SnPb2O4 (space group P1) by rVV10 -> computed band gap 1.78 eV
ZrV4W (space group F-43m) by optB88-vdW -> computed band gap 0.00 eV
CdGaAsSe (space group R3m) by evGW0@r2SCAN -> computed band gap 1.23 eV
Cd$_{3}$PBr$_{2}$Cl (space group Pm) by HSE06 -> computed band gap 2.16 eV
Sr$_{2}$Ca$_{3}$Bi$_{2}$O$_{2}$ (space group P$\bar{4}$m2) by HSE06 -> computed band gap 1.31 eV
Sr4NiPtCu2P4 (space group Imm2), +2% biaxial strain in the (001) plane by HSE06 -> computed band gap 0.00 eV
B$_{4}$N$_{2}$PAs (space group R3m), -1% uniaxial deformation along [0001] by PBEsol -> computed band gap 0.00 eV
Rb$_{6}$H$_{4}$IBr (space group C2/m) by r2SCAN+rVV10 -> computed band gap 3.63 eV
GaTeI (space group P-1) by rVV10 -> computed band gap 0.62 eV
Ca$_{2}$CuAuO$_{4}$ (space group P4/mmm) by PBEsol -> computed band gap 0.00 eV
ordered AgAlSe$_{1.5}$S$_{0.5}$ (space group C2) by HSE06 -> computed band gap 2.53 eV
BaCu$_{4}$P$_{2}$ (space group R$\bar{3}$m) by HSE06 -> computed band gap 0.00 eV
anti-Ruddlesden-Popper Ca$_{4}$P$_{2}$O by PBEsol -> computed band gap 1.15 eV
SrCu$_{2}$Te$_{2}$ (space group I4/mmm), -2.4% uniaxial deformation along [100] by HSE06 -> computed band gap 0.98 eV
NbVO$_{5}$ (space group P4/nmm) by PBEsol -> computed band gap 1.70 eV
Mg$_{3}$Zn$_{3}$S$_{4}$Se$_{2}$ (space group P4mm) by HSE06 -> computed band gap 1.27 eV